Simulation summary

Ta3Ru2 in R-3m, on the lattice of Mo3Ru2 | r²SCAN | mean distance to the nearest neighbour 2.683 Å | mean distance from the Ta site to its 12 nearest neighbours 2.811 Å
triclinic Mg2Ge2SbPAs2 in P1, No. 1 | HSE | formation energy -0.28 eV per atom